Computed values

Compound; Symmetry; Case; Theory; Remark; Result
orthorhombic MgP2; Pna21; -; vdW-DF-cx; -; hole eff. mass (directional harmonic avg.) 0.784 m0
cubic RuMnCrSb; F-43m; (110) face, 8.6 Å film; PBEsol; doubtful; calculated band gap 0.0 eV